DFT results

- yttrium scandium sulfide (YScS2) (P-6m2, no. 187): DFT (r2SCAN) ΔH_f -2.18 eV per atom
- NaPd2 intermetallic (P6_3/mmc, no. 194): DFT (r2SCAN) ΔH_f -0.14 eV per atom
- ZrNbTc intermetallic (I4mm, no. 107): DFT (r2SCAN) ΔH_f -0.30 eV per atom
- lead bromochloride (Pnma, no. 62): r2SCAN+rVV10 ΔH_f -1.24 eV per atom
- CH3NH3F (R3m, no. 160): r2SCAN+rVV10 ΔH_f -0.64 eV per atom
- thallium tetrachloroaurate (C2/m, no. 12): r2SCAN+rVV10 ΔH_f -0.73 eV per atom
- ScMgSn2 intermetallic (P4/mmm, no. 123): DFT (r2SCAN) ΔH_f -0.39 eV per atom
- B2C3Th3 (P2/m, no. 10): DFT (r2SCAN) ΔH_f -0.54 eV per atom
- AsTeY (P4/nmm, no. 129): r2SCAN+rVV10 ΔH_f -1.34 eV per atom
- Nb2BCl2 (P-3m1): r2SCAN+rVV10 ΔH_f -1.26 eV per atom
- rubidium lanthanum sulfide (RbLaS2) (R-3m, no. 166): r2SCAN+rVV10 ΔH_f -2.19 eV per atom
- Lu2NiSn6 intermetallic (Cmmm, no. 65), nonmagnetic calculation: DFT (r2SCAN) ΔH_f -0.39 eV per atom
- PtS4SiTl2 (I4/mcm, no. 140): r2SCAN+rVV10 ΔH_f -0.62 eV per atom
- V6OsSi (Pm-3): DFT (r2SCAN) ΔH_f -0.43 eV per atom
- zirconium silicon selenide (P4/nmm, no. 129): r2SCAN+rVV10 ΔH_f -1.24 eV per atom
- rubidium beryllium fluoride (Rb2BeF6) (Fm-3m, no. 225): DFT (r2SCAN) ΔH_f -2.35 eV per atom